Computed values

compound, symmetry, case, theory, remark, surface energy per unit area [J m⁻²]
Ge3MoNi2, "Pmc21, #26", "(010) facet, film thickness 8.8 Å", r2SCAN meta-GGA, -, 2.35
Co2PtNiAl2, P4mm, "(110) surface, 5.9 Å film", MACE-MPA-0 (machine-learned potential), -, 1.85
ordered Rb0.5K0.5ZnP, "P-3m1, #164", "(11-20) facet, film thickness 8.1 Å", r2SCAN meta-GGA, -, 0.52
P6Sc5Y, "C2/m, #12", "(010) facet, film thickness 11.3 Å", HSE06 hybrid DFT, doubtful: it includes the strain energy of another functional's geometry, 1.68
AlIn8, "I4/mmm, #139", "(100) facet, film thickness 15.2 Å", PET-MAD-S 1.6 (machine-learned potential), -, 0.41
AlAs3In2, "P-3m1, #164", "(10-10) facet, film thickness 16.9 Å", GGA-PBEsol, -, 0.70
GeS4Sc5, "I4/m, #87", "(001) facet, film thickness 10.4 Å", WC, doubtful: it includes the strain energy of another functional's geometry, 0.72
SiSrZn, "P63/mmc, #194", "(11-20) facet, film thickness 8.5 Å", r2SCAN+D3(BJ), -, 1.19
Ru4RhPt3, P4mm, "(110) surface, 7.6 Å film", HSE06 hybrid DFT, doubtful: it includes the strain energy of another functional's geometry, 2.81
NiRhRu4, "P3m1, #156", "(11-20) facet, film thickness 8.0 Å", HSE06 hybrid DFT, doubtful: it includes the strain energy of another functional's geometry, 3.28
La5NS4, R-3m, "(11-20) surface, 6.0 Å film", HISS, doubtful: it includes the strain energy of another functional's geometry, 1.10
CdCsLiO2, "P-1, #2", "(010) facet, film thickness 11.2 Å", HSE06 hybrid DFT, -, 0.46